Calculations on Li₁₂EuZn (space group Fm3̄c, #226) with PBE+U yield a unit-cell edge length a of 13.50 Å.
With PET-OMat-S (machine-learned potential), we obtain for Cu (copper) (space group Fm3̄m, #225) a G_VRH of 48.93 GPa, a VRH-averaged elastic modulus E of 132.0 GPa, a stiffness matrix element C11 of 177.9 GPa, a stiffness matrix element C12 of 128.9 GPa, a stiffness matrix element C44 of 77.46 GPa and a maximum zone-centre vibrational frequency of the computational cell of 243.6 cm-1. When it is measured, the shear modulus is 46 GPa (99.90% pure), the Young's modulus is 117 GPa (hard temper), the C11 is 176.2 GPa (single crystal, extrapolated to 0 K), the C12 is 121 GPa (fcc, single crystal, 298 K) and the C44 is 75.7 GPa (fcc).
With PBE, we obtain for Au2CuSn3 (space group C2/m) (+0.5% biaxial strain in the (001) plane) a density of states N(E) averaged over approximately E_F ± 0.4 eV of 0.387 states/eV per atom, a strain energy E_s of 0.241 meV/atom and an average in-plane stress (tensile positive) of 0.492 GPa.
Calculations on BaTiO₃ (BTO) (space group Amm2, #38) ([010] axis strained uniaxially by +1%) with MACE-MPA-0 (machine-learned potential) yield a strain energy E_s of 0.649 meV/atom and a σ_uniaxial (tensile > 0) of 1.511 GPa.
Calculations on ordered In₀.₅Ga₀.₅S (space group R3m, #160) with SevenNet-0+D3(BJ) (machine-learned potential) (remark: without LO-TO splitting) yield a highest optical phonon frequency at Γ of 318 cm-1.
With PBE, we obtain for hexagonal WC (space group P-6m2) (-1.5% biaxial strain in the (0001) plane) a density of states N(E) averaged over approximately E_F ± 0.2 eV of 0.132 states/eV per atom, a strain energy E_s of 13.33 meV/atom and an average in-plane stress (tensile positive) of -13.92 GPa.
With rev-vdW-DF2, we obtain for H₂MnO₂ (space group C2/m, #12) ([100] axis strained uniaxially by +1%) a unit-cell edge length a of 5.779 Å, a b of 3.305 Å, a unit-cell edge length c of 4.614 Å, a theoretical density of 3.352 g/cm³, an average distance from each atom to its closest neighbor of 1.222 Å and a shortest H–neighbor distance in the first coordination shell of 0.980 Å. In experiments on unstrained H2MnO2 (trigonal, P-3m1), the density is 3258 kg/m³ (286 K).
Calculations on Zn3InGaO6 (space group R3m) with PBE yield an atomic volume of 12.2 Å³ per atom.
Calculations on ordered NbAs₀.₂₅P₀.₇₅ (space group Cm, #8) with PBEsol yield a ΔE_f of -1.01 eV per atom.
With LDA, we obtain for TiMoS₂Se₂ (space group P3m1, #156) (in the unit cell of WMoS₂Se₂) a calculated E_g of 0.00 eV.
With PET-MAD-S 1.6 (machine-learned potential), we obtain for K₅PS₄Cl₂ (space group Amm2, #38) a bulk modulus B_0 of 16 GPa.
Calculations on Na2TaNbO6 (space group R-3) (-1% uniaxial strain along [0001]) with PBE yield a unit-cell edge length a of 5.563 Å, a unit-cell edge length c of 13.58 Å, a theoretical density of 5.690 g/cm³, an average distance from each atom to its closest neighbor of 2.083 Å, a shortest Ta–neighbor distance in the first coordination shell of 1.994 Å and a maximum first-shell bond length around tantalum of 1.994 Å.